{"formula": "4H-SiC", "sg": "P63mc", "case": "B on C's site next to a vacancy of C, on the quasi-cubic site of C and the quasi-cubic site of C, net spin 1 μB at charge 0 and 0 μB at charge -1", "xc": "HISS", "remark": "this method missed its lab check", "ε(0/-) − Ev [eV]": 2.34, "Ec − ε(0/-) [eV]": 1.34}